First-principles data

When a C atom (in C8H20N2Si; bonded to 3 H and C; C-C 1.53 Å; one of 3 alike) of reacted SiH2(NHtBu)2 (split into C8H21N2Si (on Ru) and H (on Ru)) on bare Ru(0001) (coverage 0.63 per nm²) is calculated with r²SCAN+rVV10 (remark: other products may be lower), the bond length C-H is 1.09 Å and the height above the adsorbate-free surface's top heavy atom is 4.2 Å.

We ran rev-vdW-DF2//r²SCAN+rVV10 on the etch step *AlH + *H → AlH2(g) (the Al is an adatom, and takes H from the terrace) on Al(111) with 8.2 H/nm² on the terrace (cell area 1.10 nm²) (remark: not checked against measurements) and found that its activation barrier is 0.20 eV and its reverse barrier (from the adsorbed products) is 0.53 eV.

We ran BEEF-vdW on rev-vdW-DF2 geometries on an ordered monolayer of the sulfonic acid C8H18O3S (R-SO3H → RSO3* + H*, R = octyl, H* on a surface anion) on bare (001)-oriented monoclinic HfO2 surface (3.79 molecules/nm², 1 per cell) (remark: not checked against measurements) and found that its reaction energy per molecule (from the uncoated surface and the gas, negative if favourable) is -2.65 eV.

When an N atom (in C6H23HfN6Ti; bonded to H, Ti and Hf; donating an H bond to N) of the adsorbed product of the step Hf-N-H* + Ti(NMe2)4 → Hf-N-Ti(NMe2)3* + HNMe2 (earlier: HfCl4 binds at N-H and loses Cl as HCl, then NH3 replaces the grafted group's Cl with NH2, releasing HCl (three times)) on (0001) surface of β-Si3N4 with NH2 and NH coverages of 6.0 and 6.0 nm⁻² (adsorbed at an areal density of 0.67/nm²) is calculated with PBEsol ΔSCF on r²SCAN+rVV10 geometries (remark: not checked against measurements; the product may have lower forms), the core-level N 1s binding-energy shift (relative to N bonded to 2 C and Ti in gaseous Ti(NMe2)4) is -3.49 eV.